Computed values

PBE run on BaRh4P12 [Im-3] finished: formation energy per atom = -0.7 eV per atom
r2SCAN+U run on Co2O3 [P-1] finished: formation energy per atom = -1.1 eV per atom